DFT results

Q: What does rVV10 give for a neutral missing zirconium atom (next to 8 As and 1 Se) in As3SeZr2 (No. 99) (24-atom cell, from the pure elements) (remark: doubtful: it includes the strain energy of another functional's geometry)?
A: The formation energy is 3.43 eV.

Task: estimate the DFT-r2SCAN result for neutral tellurium on the cadmium site (next to 2 Se and 2 Te) in Cd3SeTe2 (No. 5) (24-atom cell, from the pure elements).
Answer: formation energy 2.10 eV

Q: What does revTPSS give for neutral selenium on the sulfur site (next to 2 Pt and 1 Sn) in PtS3SeSn (No. 46) (24-atom cell, from the pure elements) (remark: doubtful: it includes the strain energy of another functional's geometry)?
A: The formation energy is 0.00 eV.

Q: What does MACE-MPA-0+D3(BJ) (machine-learned potential) give for a neutral missing sulfur atom (site 1 of 5) in Cd4MnS5 (No. 8) (30-atom cell, from the pure elements)?
A: The formation energy is 2.73 eV.

Task: estimate the DFT-PBEsol result for a neutral Ge vacancy (site 1 of 2) in GeSiO4 (Cc) (24-atom cell, from the pure elements) (remark: doubtful: it includes the strain energy of another functional's geometry).
Answer: formation energy 11.30 eV

Task: estimate the DFT-PBEsol result for a neutral missing magnesium atom (site 3 of 3) in CdF8Mg3 (No. 47) (36-atom cell, from the pure elements).
Answer: formation energy 12.44 eV

Task: estimate the PET-OMAD-S (machine-learned potential) result for a neutral missing vanadium atom in vanadium aluminium carbide MAX phase (32-atom cell, from the pure elements).
Answer: formation energy 3.79 eV

Task: estimate the PET-OMAD-S (machine-learned potential) result for a neutral missing silicon atom in CdH6Si (No. 148) (32-atom cell, from the pure elements) (remark: doubtful: it relaxed to a cell whose proportions differ from the given one's by over 8%).
Answer: formation energy 5.83 eV

Q: What does SevenNet-0+D3(BJ) (machine-learned potential) give for a neutral missing oxygen atom (site 1 of 6) in CdO6Zn5 (No. 156) (36-atom cell, from the pure elements)?
A: The formation energy is 3.95 eV.

Task: estimate the r²SCAN+SOC result for a neutral Pb vacancy in SnPb2Ge3 (I-4m2) (30-atom cell, from the pure elements) (remark: doubtful: it includes the strain energy of another functional's geometry).
Answer: formation energy 2.13 eV

Task: estimate the DFT-r2SCAN result for a neutral missing oxygen atom (site 1 of 2) in anhydrite II (anhydrous calcium sulfate) (48-atom cell, from the pure elements).
Answer: formation energy 3.23 eV

Task: estimate the DFT-PBE result for neutral antimony on the cobalt site in costibite (cobalt sulfoantimonide) (24-atom cell, from the pure elements) (remark: doubtful: it includes the strain energy of another functional's geometry).
Answer: formation energy 4.71 eV